PBEsol ΔSCF on r2SCAN+rVV10 geometries gives a surface Ir atom (bonded to 9 Ir, and to Cl of the adsorbate; 1.2 Å below the adsorbate-free surface's top heavy atom; one of 3 alike) beside reacted WOCl4 (split into Cl3OW (on Ir and O) and Cl (on Ir)) on Ir(111), with a quarter layer of O in fcc hollows (2×2) (coverage 0.98 per nm²) (remark: its lab check passed, but had no case like this; other products may be lower) a core-level Ir 4f7/2 binding energy (from the Fermi level, calibrated to one measured line) of 60.58 eV and a core-level Ir 4f7/2 binding-energy shift (relative to the substrate's own line) of -0.23 eV.